First-principles data

1. Be2STe (I-42d): GGA-PBEsol lowest optical phonon at the zone centre (negative if imaginary) 119.7 cm⁻¹
2. BaSrSbBr (R3m), lattice parameters set to BaSrSbI values: GGA-PBEsol computed smallest direct gap 1.128 eV
3. SrAg2GeS4 (Pmn21): GGA-PBEsol hole mass (harmonic mean over directions) 0.897 m_e
4. YCd4 (P21/m), lattice parameters set to YGa4 values: HSE computed band gap 0.00 eV
5. EuSrTi2O6 (I-42m), (001) plane strained biaxially by +0.75%: GGA-PBEsol lattice constant a 5.497 Å, lattice constant c 7.801 Å, density 6.076 g/cm³, mean distance to the nearest neighbour 2.077 Å, shortest distance from Eu to its first shell of neighbours 2.520 Å, longest distance from Eu to its first shell of neighbours 2.999 Å
6. HfIrAu (Cmcm): GGA-PBEsol volume 17.3 Å³ per atom
7. Li4Zn3 (R-3m), initial symmetry C2/m: PET-OMAD-S (machine-learned potential) shear modulus (Hill average) 21.74 GPa, Young's modulus (Hill average) 55.07 GPa, energy relative to the I4/mmm structure -56.59 meV/atom, Poisson's ratio (Hill average) 0.266, longitudinal speed of sound in a polycrystal 4.287 km/s, transverse speed of sound in a polycrystal 2.419 km/s
8. Pt2SbN3 (P21): PET-MAD-S 1.6 (machine-learned potential) (remark: doubtful: it relaxed to a cell whose proportions differ from the given one's by over 8%) energy of formation 0.44 eV per atom
9. Al4SiO8 (C2/m), (001) plane strained biaxially by -2.4%: HSE computed band gap 7.03 eV [lab value: unstrained Al4SiO8 (mullite, Pbam): band gap = 7.7 eV (single crystal, electron energy loss)]
10. TiRu2Ni3Al4 (P4mm): SevenNet-0 (machine-learned potential) bulk modulus 184 GPa
11. KScTe2 (P63/mmc): RS-DDH computed band gap 1.47 eV
12. Hg2Mg2S3Te (P4mm): HSE computed band gap 0.00 eV
13. Re3P (I-4): GGA-PBEsol lowest optical phonon at the zone centre (negative if imaginary) -30.45 cm⁻¹
14. TiMnIrNi (P42/mmc): PET-OMat-S (machine-learned potential) volume 13.4 Å³ per atom
15. VPt2Se5Te (P3m1): GGA-PBEsol (remark: doubtful: it includes the strain energy of another functional's geometry) energy of formation -0.39 eV per atom
16. NaNbS2 (P-6m2), (0001) plane strained biaxially by -3%: HLE17 (remark: doubtful) hole mass (harmonic mean over directions) 0.697 m_e